According to vdW-DF2, the (11-20) surface of Al3As2Sb (space group P3m1, No. 156) (film thickness 10.3 Å) has an electron affinity of 4.31 eV.
At the HSE06@PBE level, the (11-20) surface of BaAg2S2 (space group P-3m1, No. 164) (film thickness 6.6 Å) shows an ionization energy of 4.76 eV.
According to GGA-PBE, the (11-20) surface of ordered ZnS0.6Se0.4 (space group R3m, No. 160) (film thickness 7.9 Å) has an ionization energy of 5.97 eV.
At the r²SCAN level, the (110) surface of ZrSi2 (space group Fddd, No. 70) (film thickness 11.0 Å) shows a density of states within about 0.2 eV of the Fermi level of 0.390 states/eV per atom.
According to GGA-PBEsol, Pb at the Sb position (Pb_{Sb}) (4-fold site) in Ni2AuAlSb2 (space group R3m, No. 160) (1 of 8 replaced) has a lattice constant a of 4.180 Å, a lattice constant c of 21.02 Å, a mean distance from the doped site to its 4 nearest neighbours of 2.596 Å and a change in volume per atom of 0.833 %.
According to GGA-PBEsol, the (11-20) surface of ordered Cd0.5Zn0.5Se (space group R3m, No. 160) (film thickness 6.2 Å) has a mean distance to the nearest neighbour of 2.449 Å, a distance between the film's outermost nuclei of 4.636 Å and a shortest distance between two atoms of 2.381 Å.
At the GGA-PBEsol level, the (001) surface of PdSe2 (space group Pa-3, No. 205) (film thickness 6.3 Å) shows a density of states within about 0.2 eV of the Fermi level of 0.262 states/eV per atom.
According to GGA-PBE, a neutral vacancy on the Te sublattice (V_{Te}) (site 2 of 3) in ordered In2Te2.5S0.5 (space group Cm, No. 8) (30-atom simulation cell, with respect to the elemental phases) (remark: doubtful: it includes the strain energy of another functional's geometry) has a defect formation energy of 1.36 eV.
At the WC level, Ge at the Si position (Ge_{Si}) in Ni2SiO4 spinel (1 of 4 replaced) shows a calculated widest gap near the Fermi level of 0.677 eV and a calculated gap between filled and empty levels of 0.677 eV.
At the PBE+D2 level, the (100) surface of CaFeCoP2 (space group I-4m2) (3.8 Å film) (remark: doubtful) shows a calculated band gap of 0.00 eV.
At the GGA-PBEsol level, Ta4Nb2N3 (space group C2/m, No. 12) shows a density of states within about 0.4 eV of the Fermi level of 0.390 states/eV per atom.
At the HSE06@PBE level, the (100) surface of β-GaAlO3 (film thickness 5.8 Å) shows an ionization energy of 8.09 eV.